Si-alloyed polar Pca2₁ ZrO2 with Si on 6.25% of cation sites ((111) thin film, in-plane biaxial strain 0%, one Zr30Si2O64 quasirandom supercell, homogeneous ferroelectric switching along the Pbcm path in which O²⁻ penetrates the cation planes) was studied in DFT (LDA) (remark: the same calculation in r2SCAN+rVV10 missed its lab check; real films switch at far lower fields), where its forward-switching intrinsic Ec, from the steepest gradient of the energy–polarization path equals 17.0 MV/cm and its Ec (intrinsic, max. path slope, backward) equals 19.7 MV/cm.
Co(cyclo[C(CHCH3)CHCHCHCH]) adsorbed on Al/Co-terminated CoAl(110) was studied in optB88-vdW//rev-vdW-DF2 (remark: the same calculation in rev-vdW-DF2 missed its lab check; the program warned about an electronic state), where its formation energy, ΔE_form, using solid Co, CH4 gas and H2 gas as references equals 6.46 eV.
Within rev-vdW-DF2, Sc(CH3C(CH2)CH3)Br2* → ScBr2* + CH3C(CH2)CH3* on the Al/Sc-terminated Al3Sc(111) surface (remark: this method puts whole depositions too far uphill) is found to have a reaction energy at infinite separation of the adsorbed species of 0.42 eV.
Within DD-PBE0 on HSE06 geometries, a V_Zn-F_O pair in ZnO (0 charge state, S = 1/2, symmetry close to C1) is found to have a sum of F atomic spin populations of 0.00 electrons, a sum of O atomic spin populations of 0.98 electrons and a sum of Zn atomic spin populations of 0.02 electrons.
wurtzite AlN in which Zn replaces 12.5% of the cations and 4.17% of the N sites are left vacant for charge compensation (unstressed, one Al42Zn6N46 SQS, uniform polarity inversion across the flat-layer hexagonal state) was studied in r²SCAN+rVV10 (remark: not checked against measurements), where its polarization reversal barrier equals 204.8 meV per formula unit and its energy of the switched state referenced to the as-built state, dopants staying on the same sites equals 21.2 meV per formula unit.
Within r²SCAN+rVV10, single Ni atom on free-standing ML 1H-MoS2 with one empty S column (at the top of the penetration barrier) (remark: the top is a crossing of two electronic states) is found to have a perpendicular distance from the mid-plane of the sheet of 0.56 Å, a QB(Ni) of -0.49 e, a shortest Ni–Mo distance d_min of 2.18 Å and a deformation energy, E_def, of the 2D sheet of 2.59 eV.
An ordered alloy with B on 1 of 6 Al sites in AlN (P6_3mc) (wurtzite phase, neutral Al5BN6 cell with P31m symmetry, sheared on the (10-10) plane in the [-12-10] direction, all other stresses relaxed to zero) was studied in DFT (r2SCAN), where its true shear stress at a shear strain of 1.4% equals 2.09 GPa, its true shear stress at a shear strain of 3.5% equals 5.16 GPa, its true shear stress at a shear strain of 7% equals 9.98 GPa, its true shear stress at a shear strain of 10.5% equals 14.2 GPa, its true shear stress at a shear strain of 14% equals 17.6 GPa and its true shear stress at a shear strain of 17.5% equals 19.9 GPa.
oxygen vacancy in amorphous indium–gallium–zinc oxide (In:Ga:Zn atomic ratio 2:1:3) (simulation cell of 162 atoms, sample ID 3) was studied in HSE06 + transition-state theory with r²SCAN prefactors (remark: a learned potential made the glass; not checked against measurements; a lower path may be missing), where its common logarithm of the defect's diffusion coefficient in cm² s⁻¹, charge state +2, 100 °C equals -19.8, its common logarithm of the defect's diffusion coefficient in cm² s⁻¹, charge state +2, 200 °C equals -15.8, its common logarithm of the defect's diffusion coefficient in cm² s⁻¹, charge state +2, 300 °C equals -13.2 and its common logarithm of the defect's diffusion coefficient in cm² s⁻¹, charge state +2, 400 °C equals -11.3.
An O_i-C_Si pair in β-Si3N4 (charge -1, spin 1/2, about C1 symmetry, nucleus: Si with 4 N at 1.71 to 1.75 Å, 1.71 Å from the atom with the most spin) was studied in r²SCAN on HSE06 geometries (remark: this charge is never the stable one; the isotropic part lacks core polarization), where its ²⁹Si isotropic hyperfine coupling constant equals 32.9 MHz and its anisotropic part b of the silicon-29 hyperfine interaction (where A∥ = a + 2b) equals -0.73 MHz.
a BaTiO3(001) thin-film capacitor (polar tetragonal P4mm phase) with VN(001) electrodes at zero bias (short circuit) (17 cation planes thick, ending in TiO2, rock-salt VN strained to fit the film, abrupt single-domain model, at the interface that the polarization points toward) was studied in r²SCAN+rVV10 (remark: not checked against measurements), where its number of contacts from film Ti to electrode V, normalized by interface area equals 25.4 per nm², its closest Ti(film)···V(electrode) contact equals 2.81 Å and its average Ti–V contact length (Ti in the film, V in the electrode) equals 2.81 Å.
a single gas-phase pair of neutral Ni and Y atoms (lowest-energy state found, separate α and β spatial orbitals) was studied in scalar-relativistic r²SCAN, where its ⟨S²⟩ at 1.2 Å equals 0.89, its ⟨S²⟩ at 1.3 Å equals 0.95, its ⟨S²⟩ at 1.4 Å equals 0.97, its ⟨S²⟩ at 1.5 Å equals 0.76, its ⟨S²⟩ at 1.6 Å equals 0.76 and its ⟨S²⟩ at 1.8 Å equals 0.76.
A Mg_Si center in alpha-quartz SiO2 (lowest formation energy configuration for each q) was studied in hybrid DFT (HSE06) (remark: not checked against measurements), where its formation energy relative to the unstrained crystal at -1.5% hydrostatic volume strain, charge -2, Fermi energy at the valence band edge equals 47 meV, its formation energy relative to the unstrained crystal at +1.5% hydrostatic volume strain, charge -2, Fermi energy at the valence band edge equals -50 meV, its change in defect formation energy at -2% biaxial strain in the (001) plane for charge state -2, with the Fermi level at the VBM equals 144 meV, its change in defect formation energy at +2% biaxial strain in the (001) plane for charge state -2, with the Fermi level at the VBM equals -179 meV, its strain-induced shift in formation energy for the lowest-energy defect orientation, uniaxial stress along [100], -1% strain, q = -2, EF = E_VBM equals 2 meV and its strain-induced shift in formation energy for the lowest-energy defect orientation, uniaxial stress along [100], +1% strain, q = -2, EF = E_VBM equals -82 meV.
Within hybrid DFT (HSE06), a Co_Al center in GaAl7N8 (Cm) (chemically ordered alloy, 2a site, 4 N neighbors, mean bond length 1.90 Å) (remark: this method missed its lab check on levels) is found to have a zero-phonon energy for electron capture at a centre of charge 0 of 3.23 eV, a Franck–Condon relaxation energy on electron trapping by the 0 charge state of 0.64 eV, an average phonon energy for electron capture in charge state 0 of 88 meV, a Huang–Rhys factor S (lower bound, electron capture, q = 0) of 7.2, a classical NMP barrier (e⁻ capture, initial charge state 0) of 2.65 eV and a PL peak position for radiative electron capture by the 0 charge state of 2.60 eV.
A Cl atom (bonded to Mo, and to Hf of the surface) of intact adsorbed MoO2Cl2 on fluorinated (001)-oriented m-HfO2 slab with 7.6 bridge-bonded F atoms per nm² (at a coverage of 0.95/nm²) was studied in r²SCAN ΔSCF on r²SCAN+rVV10 geometries (remark: its lab check passed, but had no case like this; one of several forms of this termination; the surface is metastable, as it has a lower form; partly dissociated, with a bond stretched by over 18%), where its BE(Cl 2p3/2) relative to E_vac of the surface prior to adsorption (single-line experimental calibration) equals 204.41 eV.
Within PBE0-D3(BJ)/SMD//B3LYP-D4 with no outer waters, the aqueous conversion of [Hf(C2H4NO2)(OH)4]⁻ (distorted octahedral, singlet, ligand bound by 1 amine N and 1 carboxyl O) to [Hf(C2H4NO2)(OH)4(H2O)]⁻ (pentagonal bipyramidal, singlet, ligand bound by 1 amine N and 1 carboxyl O) (balanced by liquid water; ligand, in any protonation state: glycinate) (remark: not checked against measurements) is found to have a standard free energy change ΔG° at 25 °C of 31.2 kJ mol⁻¹.
oxygen vacancy containing a single hydrogen atom, amorphous InGaZnO4, 270 K/ps cooling (site-averaged) was studied in hybrid DFT (HSE06) (remark: a learned potential made the glass; not checked against measurements; leaves out levels buried in the valence band, so may be too shallow; some of its traps are shallow in r2SCAN, and may ionise in a larger cell), where its position of the filled Kohn-Sham defect state relative to the CBM, q = -1 equals -0.88 eV.
Within r²SCAN+rVV10, the 5-cation-layer rutile (P42/mnm) TiO2(100) slab in vacuum (bare surfaces) (remark: not checked against measurements) is found to have a surface energy σ (mean of both faces) of 1.19 J m⁻² and an absolute vacuum-level difference between the two surfaces of 0.00 eV.
Within hybrid DFT (HSE06), an adatom of Ti on free-standing monolayer PdSe2 (pentagonal) is found to have a lowest-energy charge state for a mid-gap Fermi level of 0.00 e, a highest stable charge state of 1 e and a lowest accessible stable charge state q of -1 e.
Within ωB97X-D3(BJ), gaseous SnH(NMe2)2⁻ (singlet, anion of: bis(dimethylamido)hydridotin) is found to have a Hirshfeld charge q(Sn) of 0.04 e, a net Hirshfeld charge on the single-atom hydrogen ligand of the central tin of -0.19 e, a lowest Hirshfeld charge on a single dimethylamido ligand of -0.43 e and a most positive Hirshfeld fragment charge of a dimethylamido (NMe2) ligand of -0.42 e.
An O atom (bonded to 1 In and 2 Ga; 2.70 Å from the defect) at an O vacancy (charge +2; the missing O was bonded to 4 Ga; nearest metals Ga at 2.2 Å, Ga at 2.2 Å, Ga at 2.5 Å, Ga at 2.7 Å and Ga at 3.5 Å) in amorphous indium gallium oxide with an atomic In:Ga ratio of 1:5 was studied in DFT (r2SCAN) (remark: such values missed their lab check; a learned potential made the glass), where its C_Q(¹⁷O) equals 4.68 MHz and its quadrupolar asymmetry equals 0.86.
the gas-phase dissociative electron attachment e⁻ + GeF3Cl → GeF2Cl⁻ + F was studied in ωB97M-V//ωB97X-D3(BJ) (remark: not checked against measurements), where its thermodynamic threshold energy at 0 K equals 1.32 eV.
inward diffusion of F at the stepped Mo(321) surface (1.8 F atoms/nm², from its most stable site up to 2.15 Å deep to that 2.15 to 4.3 Å deep) was studied in RPBE + harmonic transition-state theory on rescaled rev-vdW-DF2 geometries and vibrations (remark: not checked against measurements; a host atom moved far off its site), where its base-10 logarithm of the rate constant in s⁻¹ at 200 °C equals 4.6, its base-10 logarithm of the rate constant in s⁻¹ at 300 °C equals 6.0 and its base-10 logarithm of the rate constant in s⁻¹ at 400 °C equals 6.9.
Within HISS + transition-state theory with a kT/h prefactor, a Si DB backed by three N atoms near the interface of Si3N4 with the polar faces of GaN (5.1 Å into the amorphous Si3N4 from interface 2, the N face, (000-1), of GaN against Si3N4, total charge +1, reaction: Si-H + H on an anion → bare Si + H2) (remark: one path at one site in one model; the H2 is bound to the site; not checked against measurements) is found to have a log10 of the ZPE-corrected forward rate constant in s⁻¹ at 125 °C of -13.2 and a log10 of the ZPE-corrected forward rate constant in s⁻¹ at 400 °C of -2.3.
gaseous Ni(dmap) (name: (1-dimethylamino-2-propoxo)nickel) was studied in ωB97X-D3(BJ), where its d(Ni–O) equals 1.856 Å, its d(Ni–N) equals 2.017 Å and its nitrogen–nickel–oxygen angle equals 94 degrees.
Within r²SCAN+rVV10, a free-standing α-Al2O3(01-12) slab (corundum, R-3c) with 8 cation layers (indexing cell 4.8 Å × 4.8 Å × 13.0 Å, H2O uptake of 2 per 24 Å² per side) (remark: not checked against measurements) is found to have a surface stress fxx (x along the 4.75 Å cell edge, tensile > 0) of 1.39 N/m, a surface stress component perpendicular to the 4.75 Å axis (positive in tension) of -0.38 N/m and a magnitude of the shear component of the surface stress along the 4.75 Å axis of 0.61 N/m.
gaseous CoClBr (name: bromochlorocobalt) was studied in ωB97M-V//ωB97X-D3(BJ) (remark: not checked against measurements), where its vertical IP equals 10.65 eV, its AIE equals 10.61 eV, its EA (vertical) equals 2.54 eV, its adiabatic electron affinity equals 2.60 eV and its E(neutral) − E(anion) at the anion's equilibrium geometry equals 2.71 eV.
Within PBE0-D3(BJ), the gas-phase reaction TeMe(SMe) → TeMe + SMe is found to have an interatomic distance from tellurium to the sulfur atom of the leaving ligand in the reactant of 2.363 Å, a total Wiberg-Mayer bond index to the leaving ligand of 1.01, a relaxed force constant of the bond that breaks of 210 N/m, a QTAIM charge of the leaving ligand in the reactant of -0.28 e and a vertical electronic dissociation energy (unrelaxed fragments) of 248 kJ mol⁻¹.
Within HSE06 on r²SCAN geometries, an O vacancy (charge +1; the missing O was bonded to 3 Ga; nearest metals Ga at 1.8 Å, Ga at 1.8 Å, Ga at 2.6 Å, Ga at 3.5 Å and Ga at 3.5 Å) in amorphous gallium zinc oxide with an atomic Ga:Zn ratio of 2:1 (remark: not checked against measurements; a learned potential made the glass; this form is never the stable one in HSE06) is found to have an RMS field spread σB of the whole In, Ga and H EPR hyperfine pattern about its center of gravity of 98.1 mT, an RMS field spread σB of the whole In, Ga and H EPR hyperfine pattern about its center of gravity (largest single-nucleus contribution excluded) of 9.7 mT and a spin participation ratio (as a fraction of a cell of about 170 atoms) of 0.028.
Within scalar-relativistic r²SCAN, a single gas-phase pair of neutral Sb and Xe atoms (lowest-energy state found, separate α and β spatial orbitals) is found to have a ⟨S²⟩ at 3.75 Å of 3.75 and a ⟨S²⟩ at 4 Å of 3.75.
A H_i-V_O pair in HfSiO4 (I4_1/amd) (charge 0, spin 1/2, about Cs symmetry, nucleus: Hf with 7 O at 2.12 to 2.25 Å, with the most spin) was studied in r²SCAN on HSE06 geometries (remark: hardly checked against measurements for such a metal; this charge is never the stable one; the orbital term is left out, and may be large; the isotropic part lacks core polarization), where its ¹⁷⁷Hf isotropic hyperfine parameter a_iso equals 61.4 MHz and its b(¹⁷⁷Hf) in A∥ = a + 2b equals 8.12 MHz.
Within r²SCAN+rVV10, cation–anion codoped Pca2₁ Hf0.5Zr0.5O2 (Ga on 6.25% of cation sites, F on 3.12% of anion sites) (zero pressure, single Hf15Zr15Ga2O62F2 SQS realization, uniform (no nucleation or domain walls) switching via Pbcm with through-plane O displacement past the cations) (remark: this method missed its lab check; real films switch at far lower fields) is found to have a forward-switching intrinsic Ec, from the steepest gradient of the energy–polarization path of 12.7 MV/cm and an Ec (intrinsic, max. path slope, backward) of 13.0 MV/cm.
An O atom (bonded to 1 In and 3 Zn at 1.97 to 2.21 Å) in amorphous In-Zn oxide (In:Zn = 1:3) (defect-free, quenched sample 1) was studied in DFT (r2SCAN) (remark: such values missed their lab check; a learned potential made the glass), where its C_Q(¹⁷O) equals 3.15 MHz and its quadrupolar asymmetry equals 0.88.